{"formula": "Mg2CdHgS2Se2", "sg": "Pmm2", "xc": "DFT-r2SCAN", "largest normal-mode wavenumber at the simulation cell's Brillouin-zone center [cm-1]": 335.8, "energy of mixing ΔE_mix (reference states: Cd₃HgS₂Se₂ and Mg₃HgS₂Se₂, both in space group Pmm2) [meV per atom]": 0.842}
{"formula": "LiAlGe", "sg": "F4̄3m", "xc": "DFT-PBEsol", "formation energy from the elements [eV/atom]": -0.3}